{"compound": "fluorine interstitial (F_i) in amorphous Ga-Zn oxide with Ga:Zn = 2:1", "system": "E_F = E_CBM, μ = ½E(F2)", "method": "DD-PBE0", "remark": "a learned potential made the glass; not checked against measurements", "root-mean-square deviation of the formation energy from its site average, charge -1 [eV]": 0.34}
{"compound": "O-vacancy defect in a-Ga-Sn-Zn-O of metal composition Ga:Sn:Zn = 1:2:4 (atomic)", "system": "E_F = E_CBM, μ = ½E(O2)", "method": "HISS", "remark": "a learned potential made the glass; not checked against measurements", "root-mean-square deviation of the formation energy from its site average, charge +2 [eV]": 0.92}
{"compound": "H at an O vacancy site in amorphous In Nb oxide with In and Nb in the atomic ratio 5:1", "system": "E_F = E_C, with ½O2 and ½H2 as reference states", "method": "DD-PBE0", "remark": "a learned potential made the glass; not checked against measurements; single trapped electrons weren't searched, and may be lower in hybrids; some of its traps are shallow in r2SCAN, and may ionise in a larger cell", "root-mean-square deviation of the formation energy from its site average, charge -1 [eV]": 0.39}
{"compound": "an O vacancy in amorphous Sn-Zn oxide (Sn:Zn = 1:1)", "system": "Fermi level at the conduction band minimum, against ½O2", "method": "HISS", "remark": "a learned potential made the glass; not checked against measurements; some of its traps are shallow in r2SCAN, and may ionise in a larger cell", "root-mean-square deviation of the formation energy from its site average, charge 0 [eV]": 0.54}